{"compound": "α-cristobalite SiO2(101) with 4.9 single Si-OH groups per nm²", "system": "reaction O-Ni(EtCp)* + H2O → O-Ni(OH)* + EtCpH (co-reactant's ligand exchange; following O-H* + Ni(EtCp)2 → O-Ni(EtCp)* + EtCpH; the grafted Ni is bonded to one O and one OH of the surface), cell cross-section 1.63 nm² parallel to the surface", "method": "r²SCAN+rVV10", "zero-point correction to the activation barrier (from the adsorbed state) [eV]": -0.16, "zero-point correction to the transition-state energy (relative to the separated reactants) [eV]": -0.03, "zero-point correction to the adsorption energy before reaction [eV]": 0.13, "zero-point correction to the reaction energy (from the separated reactants to the separated products) [eV]": 0.07}
{"compound": "β-Si3N4(0001) surface with 6.0 NH2/nm² and 6.0 NH/nm²", "system": "reaction N-Si(SiCl3)Cl2* + NH2 → N-Si(SiCl3)Cl(NH2)* + Cl (ligand's substitution by a radical; following N-H* + Si2Cl6 → N-Si(SiCl3)Cl2* + HCl; the grafted Si is bonded to one NH of the surface; SiCl3 = trichlorosilyl), calculated in a cell of 1.50 square nanometers", "method": "r²SCAN+rVV10", "zero-point correction to the activation barrier (from the start of the path) [eV]": 0.04, "zero-point correction to the transition-state energy (relative to the separated reactants) [eV]": 0.11, "zero-point correction to the reaction energy (from the separated reactants to the separated products) [eV]": 0.15}
{"compound": "Ge(001) 2×1 surface without co-adsorbates", "system": "reaction Cl* + H* → HCl(g) (recombinative desorption) at facing atoms of two dimer rows (Ge-Cl and Ge-H), cell cross-section 2.56 nm² parallel to the surface", "method": "r²SCAN+rVV10", "zero-point correction to the activation barrier [eV]": -0.11, "zero-point correction to the reaction energy (to the separated products) [eV]": -0.05}
{"compound": "GaAs(110) with OH on every surface Ga and H on every surface As, one per atom", "system": "reaction O-H* + TiCl4 → O-TiCl3* + HCl (first ligand exchange), cell cross-section 1.35 nm² parallel to the surface", "method": "r²SCAN+rVV10", "zero-point correction to the activation barrier (from the adsorbed state) [eV]": -0.16, "zero-point correction to the transition-state energy (relative to the separated reactants) [eV]": -0.12, "zero-point correction to the adsorption energy before reaction [eV]": 0.04, "zero-point correction to the reaction energy (from the separated reactants to the separated products) [eV]": -0.10}
{"compound": "clean (110) surface of InP", "system": "reaction GaCl3(g) → GaCl2* + Cl* (dissociative adsorption; GaCl2 goes to the P atom and Cl to the In atom) at two bonded surface atoms (bare In and bare P), cell cross-section 1.47 nm² parallel to the surface", "method": "r²SCAN+rVV10", "zero-point correction to the activation barrier (from the adsorbed state) [eV]": -0.01, "zero-point correction to the transition-state energy (relative to the separated reactants) [eV]": 0.01, "zero-point correction to the adsorption energy before reaction [eV]": 0.03, "zero-point correction to the reaction energy (from the separated reactants to the product) [eV]": 0.02}
{"compound": "hydroxylated rutile-SnO2(110) carrying 4.7 terminal OH nm⁻² and 4.7 bridging OH nm⁻²", "system": "reaction O-H* + SnEt4 → O-SnEt3* + C2H6 (first ligand exchange), cell cross-section 1.29 nm² parallel to the surface", "method": "r²SCAN+rVV10", "remark": "other bonds change too; sensitive to the slab's thickness", "zero-point correction to the activation barrier (from the adsorbed state) [eV]": -0.13, "zero-point correction to the transition-state energy (relative to the separated reactants) [eV]": -0.13, "zero-point correction to the reaction energy (from the separated reactants to the separated products) [eV]": 0.00}
{"compound": "fluorinated wz-ZnO(10-10), 11.9 F nm⁻²", "system": "ligand transfer F* + BCl3 → Cl* + BFCl2, which hands Cl to a top Zn atom (originally bonded to 4 F and 1 O; already with 1 Cl in place of as many F), simulation cell with a 1.34 nm² cross-section parallel to the surface", "method": "r²SCAN+rVV10", "remark": "the saddle covers only part of the step; the surface is metastable, as it has a lower form", "zero-point correction to the activation barrier (from the start of the path) [eV]": -0.01, "zero-point correction to the transition-state energy (relative to the separated reactants) [eV]": 0.01}
{"compound": "hydroxylated α-Al2O3(0001) slab carrying 15.3 bridging OH groups per square nanometre", "system": "reaction O-H* + (O)2Zr(NMe2)2* → (O)3Zr(NMe2)* + HNMe2 (later ligand exchange; following O-H* + Zr(NMe2)4 → O-Zr(NMe2)3* + HNMe2 and then O-H* + O-Zr(NMe2)3* → (O)2Zr(NMe2)2* + HNMe2; the grafted Zr is bonded to two O and one OH of the surface), calculated in a cell of 1.37 square nanometers", "method": "r²SCAN+rVV10", "zero-point correction to the activation barrier [eV]": -0.09, "zero-point correction to the reaction energy (to the separated products) [eV]": 0.03}
{"compound": "hydroxylated β-Ga2O3(010), with 5.8 terminal OH and 5.8 bridging OH per nm²", "system": "reaction O-SnMe(NMe2)2* + H2O → O-SnMe(NMe2)(OH)* + HNMe2 (co-reactant's ligand exchange; following O-H* + SnMe(NMe2)3 → O-SnMe(NMe2)2* + HNMe2; the grafted Sn is bonded to one O and one OH of the surface), 1.37 nm² cell", "method": "r²SCAN+rVV10", "zero-point correction to the activation barrier (from the adsorbed state) [eV]": -0.09, "zero-point correction to the transition-state energy (relative to the separated reactants) [eV]": 0.04, "zero-point correction to the adsorption energy before reaction [eV]": 0.13, "zero-point correction to the reaction energy (from the separated reactants to the separated products) [eV]": 0.13}
{"compound": "bare monoclinic HfO2(-111)", "system": "reaction SiMe3(NHSiMe3) → SiMe3* + NHSiMe3* (dissociative adsorption), 1.31 nm² cell", "method": "r²SCAN+rVV10", "zero-point correction to the activation barrier (from the adsorbed state) [eV]": -0.02, "zero-point correction to the transition-state energy (relative to the separated reactants) [eV]": 0.01, "zero-point correction to the adsorption energy before reaction [eV]": 0.03, "zero-point correction to the reaction energy (from the separated reactants to the product) [eV]": 0.03}
{"compound": "Si(110) with a monolayer of H (one on each outermost Si atom)", "system": "etch step (*Si)(*SiH)2SiI + HI(g) → (*SiH)2SiI2 + *SiH (HI breaking the Si-Si back bond), computational cell spanning 1.25 nm² in the surface plane", "method": "r²SCAN+rVV10", "zero-point correction to the activation barrier (from the adsorbed state) [eV]": -0.07, "zero-point correction to the transition-state energy (relative to the separated reactants) [eV]": -0.05, "zero-point correction to the adsorption energy before reaction [eV]": 0.02, "zero-point correction to the reaction energy (from the separated reactants to the product) [eV]": 0.07}
{"compound": "bare Ta(110)", "system": "reaction SiH3* → SiH2* + H* (further dissociation; following SiH4 → SiH3* + H*; the grafted Si is bonded to three Ta of the surface), 1.23 nm² cell", "method": "r²SCAN+rVV10", "zero-point correction to the activation barrier [eV]": -0.05, "zero-point correction to the reaction energy [eV]": -0.02}